DFT results

We ran r2SCAN on r2SCAN+rVV10 geometries on an Al atom (in C2H6Al; bonded to 2 C, and to 2 Cl of the surface) of reacted AlMe3 (split into C2H6AlCl (with Cl from the slab, on Cl) and CH3 (on Si)) on (2×1)-reconstructed Si0.5Ge0.5(100) with each dimer atom capped by a single Cl (surface coverage 0.82 nm⁻²) (remark: one random arrangement of the alloy; other products may be lower) and found that its Bader charge of Al (ground state) is 2.29 e, its Bader charge of Al (with the core hole, counting its charge) is 2.33 e and its adsorbate's gain of Bader electrons with the core hole (which overstates the charge transfer) is 0.39.